Calculated properties

With TASK on r2SCAN geometries, we obtain for P63mc 4H-SiC with 2.78% Mn occupancy of the Si sublattice (1.3×10²¹ cm⁻³) (uncharged dopants in a regular array, each on a quasi-cubic site next to 4 carbon atoms, r2SCAN lattice as before doping, 3m symmetry at the dopant, SOC ignored) (remark: not checked against measurements; another form is close in energy, and other methods may prefer it) a mean energy of the minority-spin Mn d level in the conduction band relative to the VBM of 3.49 eV, a minority-spin Mn d resonant band minimum in the conduction band relative to the VBM of 2.90 eV, an upper edge of the minority-spin manganese d level in the conduction band above the valence-band maximum of 4.93 eV, an occupancy of the minority-spin Mn d resonance in the conduction band of 0.0 % and a Mn site projection of the spin-minority Mn d-derived conduction-band state of 67 %. With r2SCAN meta-GGA, we obtain for 3C-SiC (F-43m) with Mn on 3.12% of the Si sites (1.5×10²¹ cm⁻³) (periodic array of neutral dopants, at the undoped r2SCAN lattice, no spin-orbit coupling) (remark: not checked against measurements) a mean energy of the minority-spin Mn d level in the conduction band relative to the VBM of 2.94 eV, a minority-spin Mn d resonant band minimum in the conduction band relative to the VBM of 2.30 eV, an upper edge of the minority-spin manganese d level in the conduction band above the valence-band maximum of 3.97 eV, an occupancy of the minority-spin Mn d resonance in the conduction band of 0.0 % and a Mn site projection of the spin-minority Mn d-derived conduction-band state of 66 %.